DFT results

We ran r2SCAN on a 2D sheet of nickel monoselenide (NiSe) (R-3m, no. 166) (number of layers: 2) and found that its work function is 4.8 eV.

When the (11-20) facet of Al<sub>6</sub>NiRh<sub>3</sub> (P3m1, no. 156) (6.2 Å thick) is calculated with HSE06, the work function is 4.6 eV.

When the (111) facet of Ni<sub>3</sub>Rh (Pm-3m, no. 221) (8.2 Å thick) is calculated with r2SCAN (remark: doubtful), the work function is 4.9 eV.

We ran r2SCAN+rVV10 on the (11-20) facet of CoMo<sub>2</sub>NiSi<sub>2</sub> (R3m, no. 160) (7.7 Å thick) and found that its work function is 4.7 eV.

We ran TASK on a thin film exposing the (100) face of InScZr (thickness of about 8 Å, with substitution of the outermost In by Pb) and found that its work function is 2.6 eV.

When the (11-20) facet of Al<sub>2</sub>BaPt (R3m, no. 160) (6.5 Å thick) is calculated with rMS-RPBEl, the work function is 2.8 eV.

When a thin film exposing the (001) face of CoIr<sub>3</sub>Ru (~10 Å thick, indexed on the ordered crystal's axes, outermost Ir replaced by Cu) is calculated with PBEsol, the work function is 4.8 eV.

We ran OFR2 on the (110) facet of AlIrRhZn (F-43m, no. 216) (8.4 Å thick) and found that its work function is 4.8 eV.

We ran PBEsol on the (11-20) facet of AlAs<sub>2</sub>B<sub>3</sub>P<sub>2</sub> (P3m1, no. 156) (5.1 Å thick) and found that its work function is 5.3 eV.

When the (10-10) facet of Ni<sub>2</sub>SnZr (P6<sub>3</sub>/mmc, no. 194) (3.7 Å thick) is calculated with HSEsol (remark: doubtful), the work function is 3.6 eV.

When the (11-20) facet of N<sub>2</sub>PSnZr<sub>4</sub> (P-6m2, no. 187) (5.0 Å thick) is calculated with PBEsol, the work function is 3.5 eV.

We ran r2SCAN on the (110) facet of As<sub>2</sub>CrMo (Pmc2<sub>1</sub>, no. 26) (14.5 Å thick) (remark: doubtful) and found that its work function is 5.0 eV.

When a neutral Ti vacancy in a sheet of GeTe<sub>4</sub>Ti (periodic cell with 36 atoms) is calculated with HSE06 (remark: doubtful: the run may have ended in a false, metastable or unconverged electronic or spin state), the work function is 4.9 eV.

We ran HSE06 on a thin film exposing the (001) face of Cu<sub>5</sub>Pt<sub>6</sub>Sb (~12 Å thick, indexed on the ordered crystal's axes, outermost Cu replaced by Au) and found that its work function is 5.4 eV.

When the (11-20) facet of Co<sub>6</sub>FePd (P3m1, no. 156) (5.0 Å thick) is calculated with HSE12 (remark: doubtful: the run may have ended in a false, metastable or unconverged electronic or spin state), the work function is 4.3 eV.

When the (100) surface of Ta6Nb (C2/m) (5.1 Å film) is calculated with HSE03, the work function is 4.1 eV.

When the (11-20) surface of BaCaAs2 (P-6m2) (9.5 Å film) is calculated with PBEsol, the work function is 2.6 eV.

We ran LDA on the (11-20) facet of Ba<sub>2</sub>IrNiZn<sub>6</sub> (R-3m, no. 166) (9.9 Å thick) and found that its work function is 2.7 eV.

We ran HSE06 on the (110) facet of zirconium(IV) telluride (ZrTe<sub>2</sub>) (C2/m, no. 12) (10.7 Å thick) (remark: doubtful) and found that its work function is 4.5 eV.

We ran PBEsol on the (110) facet of B<sub>2</sub>TiW (Amm2, no. 38) (6.6 Å thick) and found that its work function is 4.4 eV.

We ran LDA on the (11-20) facet of C<sub>4</sub>HfNbTa<sub>2</sub> (R3m, no. 160) (6.3 Å thick) and found that its work function is 4.1 eV.

When a thin film exposing the (100) face of Ca<sub>4</sub>NSb<sub>2</sub> (~10 Å thick, indexed on the ordered crystal's axes, outermost Ca replaced by Ba) is calculated with HSE06 (remark: doubtful: this k-mesh is coarse for a metal), the work function is 3.9 eV.

When the (10-10) facet of CoFe<sub>2</sub>Ni<sub>3</sub> (P-3m1, no. 164) (6.4 Å thick) is calculated with r2SCAN, the work function is 4.5 eV.

When the (100) facet of BCaIr (C2/m, no. 12) (10.4 Å thick) is calculated with TASK, the work function is 3.6 eV.